Simulation summary

[PBEsol ΔSCF on HSE06 geometries] SiO2 on (001) silicon, Si atom (bonded to 1 N at 1.82 Å and 3 Si at 2.35 to 2.43 Å; bonded to the added N; 5.0 Å into the Si from the interface) at N on Si's site with added H (charge 0; 3.5 Å into the Si from the interface) in a stack (remark: atoms' shifts narrowly missed their lab check; one small model of the interface; the frozen core made Si's shifts 12% too large in test molecules): core-level Si 2p binding-energy shift (relative to the mean line inside the Si without the defect) = 0.85 eV, initial-state part of the Si 2p shift (relative to the mean line inside the Si without the defect) = 0.76 eV, final-state (screening) part of the Si 2p shift (relative to the mean line inside the Si without the defect) = 0.09 eV
[r2SCAN+rVV10] unsupported 8-cation-layer (011) slab cleaved from ferroelectric o-ZrO2 (Pca21), polarization along c, 1 Cl⁻ adsorbed on the positive surface and 1 H⁺ on the negative surface per 38 Å² cell (remark: not checked against measurements; sensitive to the arrangement of H; the k-mesh can miss a band edge): ionisation energy (polarization's positive face) = 8.40 eV, ionisation energy (polarization's negative face) = 5.78 eV, electron affinity (polarization's positive face) = 4.58 eV, electron affinity (polarization's negative face) = 1.96 eV, theoretical band gap (counting any surface states) = 3.82 eV
[rev-vdW-DF2 with HSE06 band edges] ordered In0.125Al0.875N in Cm, S replacing N (SN), chemically ordered alloy, 2a site, 4 Al neighbors, mean bond length 1.94 Å, elemental reservoirs (remark: not converged with the cell's size; not checked against measurements): formation energy with Fermi level in mid gap = 1.02 eV, most stable charge with Fermi level in mid gap = 1 e
[LAK on r2SCAN geometries] amorphous InGaZnO4 (cooled at 3 K/ps), O atom (bonded to 1 In and 3 Zn at 1.98 to 2.14 Å), defect-free, quenched sample 1 (remark: such values missed their lab check; a learned potential made the glass): quadrupole coupling C_Q of ¹⁷O = -1.51 MHz
[transition-state theory on r2SCAN+rVV10] hydrogenated amorphous silicon carbide (SiC:H) with 42% H (modelled as Si40C44H60), reaction Si-Si + HF → Si-F + H-Si of one molecule with one Si-Si bond, at one 2.47 Å bond picked for a low transition state, with the attacked Si bonded to 3 C and 1 Si, and the leaving Si to 3 C and 1 Si at angles of 101°, 110° and 119° to the bond (remark: not checked against measurements; the glass is a bond-switching model; other bonds change too; no tunnelling or back reaction): log10 of the prefactor in s⁻¹ (including the zero-point term, 25 °C) = 14.7, log10 of the rate constant in s⁻¹ (once the molecule is beside the bond, 400 °C) = 8.6, log10 of the rate per bond in s⁻¹ (in equilibrium with the gas at 1 bar, 400 °C) = -0.2, log10 of the prefactor in s⁻¹ (including the zero-point term, 400 °C) = 13.7, log10 of the rate constant in s⁻¹ (once the molecule is beside the bond, 900 °C) = 10.5, log10 of the rate per bond in s⁻¹ (in equilibrium with the gas at 1 bar, 900 °C) = 2.5
[HSE06-D3(BJ)//r2SCAN+rVV10 with a ωB97M-V cluster correction] (111) surface of silicon with every outermost atom terminated by a single hydrogen atom, etch step (*Si)Si(OH)3 + H2O(g) + H2O(g) → *SiH + H2O(g) + Si(OH)4(g) (H2O breaking the last Si-Si back bond, with a second H2O as the proton's relay; once the site has reacted with 2 H2O), A_cell = 1.15 nm² (remark: r2SCAN+rVV10 missed its lab check on barriers): activation barrier (from an intermediate) = 1.41 eV, transition-state energy (relative to the separated reactants) = 0.29 eV
[ωB97M-V/C-PCM//B3LYP-D4 with no outer waters] aqueous half-reaction [Cu(OH)(H2O)5]²⁺ + H⁺ + e⁻ ⇌ [Cu(H2O)6]²⁺ (remark: the same calculation in ωB97M-V/SMD missed its lab check; a ligand is largely a radical, so the oxidation state is only formal): standard reduction potential vs SHE = 2.88 V
[r2SCAN + spin-orbit coupling + Boltzmann transport with a constant relaxation time] CsGa7 in R-3m, after r2SCAN structural relaxation (remark: the same calculation in r2SCAN missed its lab check on Hall coefficients for a constant mean free path; a component's sign depends on the scattering that is assumed; so anisotropic that a polycrystal's value can lie far from the mean): ordinary weak-field Hall coefficient at 295 K (negative if electron-like) (field along a) = -43.5 ×10⁻¹⁰ m³/C, ordinary weak-field Hall coefficient at 295 K (negative if electron-like) (field along c) = 22.3 ×10⁻¹⁰ m³/C, ordinary weak-field Hall coefficient at 295 K (negative if electron-like) (averaged over directions) = -21.5 ×10⁻¹⁰ m³/C